[Sn(H$_{3}$SiO$_{4}$)(OH)$_{5}$]2− in water, octahedral, singlet, ligand bound by 1 O, protonated at O ×3; ligand, in any protonation state: silicate by B3LYP-D4/C-PCM with 12 explicit outer waters -> average Sn–O(ligand) bond length 2.087 Å, mean Sn–OH bond distance 2.092 Å, number of hydrogen bonds accepted from the solute by outer-shell water molecules 6, H-bond count with outer waters (solute as acceptor) 11
aqueous [Sn(H3SiO4)(OH)3(H2O)2], octahedral, singlet, ligand bound by 1 O, protonated at O ×3; ligand, in any protonation state: silicate by B3LYP-D4/C-PCM with 12 explicit outer waters -> average Sn–O(ligand) bond length 2.025 Å, mean Sn–OH bond distance 2.043 Å, average Sn–OH₂ bond length 2.212 Å, number of hydrogen bonds accepted from the solute by outer-shell water molecules 7, H-bond count with outer waters (solute as acceptor) 6